Computed values

Calculations on Cl on O's site next to Zn on Al's site in alpha-Al2O3 in R-3c (charge +1, spin 1/2, about C1 symmetry, nucleus: O with 3 Al at 1.82 to 1.92 Å, 2.68 Å from the atom with the most spin) with HSE06 yield an a_iso(¹⁷O) of -4.01 MHz, an anisotropic ¹⁷O hyperfine coupling constant b (A∥ = a + 2b) of -4.62 MHz, a ¹⁷O nuclear quadrupole coupling e²Qq/h of 3.18 MHz, an asymmetry parameter of the electric-field-gradient (EFG) tensor of 0.20, a ∫(ρ↑ − ρ↓) dV over the atom's Voronoi cell of 0.024 electrons and a site-projected net spin of s character (PAW sphere) of 0.001 electrons. With DD-PBE0 on HSE06 geometries, we obtain for Y_Hf in polar orthorhombic HfO2 in Pca21 (charge +1, spin 1, about C1 symmetry, nucleus: O with 2 Hf at 2.11 to 2.14 Å, 1 O at 2.32 Å and 1 Y at 2.37 Å, 4.39 Å from the atom with the most spin) (remark: a lower, rearranged state exists; the defect's images may have set the spin's place; the electron may be partly the host's own) an a_iso(¹⁷O) of -24.6 MHz, an anisotropic ¹⁷O hyperfine coupling constant b (A∥ = a + 2b) of -44.2 MHz, a ¹⁷O nuclear quadrupole coupling e²Qq/h of -9.34 MHz and a ∫(ρ↑ − ρ↓) dV over the atom's Voronoi cell of 0.563 electrons. With HSE06, we obtain for Mn on Zr's site in monoclinic ZrO2 in P21/c (charge -1, spin 2, about C1 symmetry, nucleus: O with 3 Zr at 2.09 to 2.19 Å and 1 Mn at 2.28 Å, 2.28 Å from the atom with the most spin) an a_iso(¹⁷O) of -10.7 MHz, an anisotropic ¹⁷O hyperfine coupling constant b (A∥ = a + 2b) of -1.80 MHz, a ¹⁷O nuclear quadrupole coupling e²Qq/h of -0.91 MHz, an asymmetry parameter of the electric-field-gradient (EFG) tensor of 0.20, a ∫(ρ↑ − ρ↓) dV over the atom's Voronoi cell of 0.046 electrons and a site-projected net spin of s character (PAW sphere) of 0.005 electrons.